| formula | symmetry | system | theory | calculated band gap [eV] |
|---|---|---|---|---|
| Ag2CuBi | P3m1 | at 2.5 GPa | PBEsol+D3(BJ) | 0.00 |